First-principles data

According to r2SCAN with a full core hole, an O atom (neighbours Ga at 1.87 Å (which has 4 O), Ga at 1.91 Å (6 O), In at 2.02 Å (4 O)) in amorphous In-Ga-Zn oxide (In:Ga:Zn = 1:4:1) (defect-free, quenched sample 6, 1 eV broadening, energy scale calibrated to ZnO's measured peak) (remark: such values missed their lab check; a learned potential made the glass) has a photon energy at which the O K-edge absorption cross section first reaches 0.25 Mb of 531.70 eV, a center of mass of the O K-edge XAS spectrum between 528 and 548 eV of 539.05 eV, an energy of the 1st of 5 peaks in the oxygen K-edge X-ray absorption spectrum of 535.3 eV, an O K-edge absorption peak energy (2nd of 5 peaks) of 536.8 eV, an energy of the 3rd of 5 peaks in the O K-edge XAS spectrum of 538.0 eV and a position of the 4th of 5 absorption peaks at the O K edge of 541.6 eV.
According to CCSD(T)//ωB97X-D3(BJ), the gas-phase reaction Ta(OH)₃I₂ + H₂O → Ta(OH)₄I + HI (remark: the same calculation in ωB97M-V missed its lab check on activation energies; its basis overbinds saddles with such heavy atoms, so the barrier is probably too low) has a 298 K enthalpy of the transition structure for elementary step 2 of 2 on the singlet PES relative to infinitely separated reactants of -16.7 kJ mol⁻¹.
According to LDA on r2SCAN+rVV10 geometries, an isolated slab with 8 metal-atom layers built from bulk P42/nmc Hf₀.₅Zr₀.₅O₂ in the (100) orientation (3.6 × 3.6 × 5.2 Å cell setting, Hf/Zr ordered in alternate layers, 1 O removed per 37 Å² of each surface and 2 Cl added per atom removed) (remark: not checked against measurements) has a γ_surf (mean of both faces, relative to the crystal and free HCl and H2O at 0 K) of 0.57 J/m^2, an energy measured from bulk monoclinic (P21/c) and reservoirs of free HCl and H₂O at 0 K of 249.6 meV per cation, a parent bulk phase energy with the monoclinic (P21/c) bulk set to zero of 84.5 meV per cation and a magnitude of the vacuum potential step across the slab of 0.00 eV.
According to HSE06 on r2SCAN geometries, an O atom (bonded to 2 In and 2 Zn; 3.53 Å from the defect) at interstitial H (charge +1; as a hydroxyl; nearest metals Zn at 2.3 Å, Zn at 2.4 Å, Zn at 2.5 Å, Zn at 2.8 Å and In at 3.3 Å) in amorphous In-Zn-O with In:Zn = 1:3 (remark: such values missed their lab check; a learned potential made the glass; includes a lasting rearrangement of the glass) has a ¹⁷O C_Q of 3.00 MHz.
At the r2SCAN ΔSCF level, the (Ba_Hf–Fᵢ) defect complex in monoclinic HfO₂ (charge -1, on the O site with 3 Hf at 2.04 to 2.14 Å, atom: Ba with 7 O at 2.41 to 2.70 Å and 1 F at 2.42 Å, part of the defect) (remark: such values missed their lab check, which had only other elements) shows a Ba 3d BE shift referenced to the barium-on-hafnium defect with charge -2 of 0.47 eV, an initial-state term of ΔEB(Ba 3d) (reference: Ba on the Hf site, defect charge -2) of 0.43 eV and a final-state contribution to the Ba 3d core-level shift relative to Ba on the Hf site in charge state -2 of 0.04 eV.
At the r2SCAN+rVV10 level, the reaction N-AlCl2* + NH3 + NH3 → N-AlCl(NH2)* + NH3·HCl (co-reactant's ligand exchange; following N-H* + AlCl3 → N-AlCl2* + HCl; the grafted Al is bonded to one N and two NH2 of the surface) on AlN(10-10), with one NH2 on each top Al and one H on each top N (0.93 nm² cell) shows a highest occupied level of the slab relative to the vacuum level before the reaction of -6.15 eV and a slab LUMO energy relative to vacuum before the reaction step of -2.15 eV.
At the RPBE on r2SCAN+rVV10 geometries level, a shorted capacitor of polar (Pca21) Hf0.5Zr0.5O2 (001) between W(110) electrodes (8 cation planes thick, ordered alloy, bcc W strained to fit the film, abrupt single-domain model, polarization counted from cubic fluorite, with Nb in place of the metal of the electrode's first plane at its top interface, polarized toward the top interface) (remark: the same calculation in HSE06 missed its lab check) shows an n-type SBH (polarization away from the interface) of 1.27 eV, an electron SBH at the interface on the head side of the polarization vector of 1.06 eV, a hole Schottky barrier height with polarization pointing away from the interface of 2.89 eV and an EF − EV at the interface that the polarisation points towards of 3.11 eV.
At the HSE06 on r2SCAN geometries level, an O atom (bonded to 1 Ga and 3 Zn; 3.04 Å from the defect) at two interstitial H from a split H2 (charge 0; as one H on metal and a hydroxyl; the metals nearest to either H are Zn at 1.7 Å, In at 2.1 Å, Zn at 2.5 Å, Zn at 2.5 Å and In at 2.7 Å) in melt-quenched amorphous InGaZnO₄ (quench rate 270 K/ps) (remark: such values missed their lab check; a learned potential made the glass) shows a ¹⁷O C_Q of -2.20 MHz.